* non-crystalline InGaZnO₄, In atom (neighbours O at 2.08, 2.10, 2.11, 2.17, 2.24 and 2.31 Å; nearest metal Ga at 3.09 Å; 4.02 Å from the defect) at an O vacancy (charge +1; the missing O was bonded to 2 In and 1 Ga; nearest metals In at 2.1 Å, In at 2.2 Å, Ga at 3.0 Å, In at 3.2 Å and Ga at 3.5 Å): DFT (r2SCAN) (remark: a learned potential made the glass; it may ionize in a larger cell; this form is never the stable one in HSE06) s-orbital spin population in the atom's PAW sphere 0.004 electrons, p-projected spin density integrated over the atomic PAW sphere 0.002 electrons, net spin of d character in the atom's projector augmented-wave sphere 0.001 electrons